First-principles data

CrPd₄Au₃ [No. 139], ferromagnetically ordered by r2SCAN meta-GGA -> electronic density of states near the Fermi level (within about 0.4 eV) 0.662 states/eV per atom, near-E_F spin polarization 42.13 %, maximum atom-resolved spin moment 3.491 μB
MnCo₄Pt [No. 10] by DFT (PBEsol) -> magnetic moment per atom 1.65 μB per atom